α-cristobalite SiO2(101) surface with 4.9 single silanol groups/nm², reaction La-O-H* + InMe3 → La-O-InMe2* + CH4 (next cycle's ligand exchange; following O-H* + LaCp3 → O-La(C5H5)2* + CpH and then O-La(C5H5)2* + H2O → O-La(C5H5)(OH)* + CpH and then O-La(C5H5)(OH)* + H2O → O-La(OH)2* + CpH; the grafted La is bonded to two O and two OH of the surface), lateral cell size 1.63 nm² | HSE06-D3(BJ)//r²SCAN+rVV10 (remark: r2SCAN+rVV10 missed its lab check on barriers; a higher saddle may lie on the way; the reference surface relaxed to a lower form; the starting fragment isn't quite the equation's) | activation barrier (from the adsorbed state) 0.92 eV | transition-state energy (relative to the separated reactants) -0.23 eV | reverse barrier (from the adsorbed products) 1.64 eV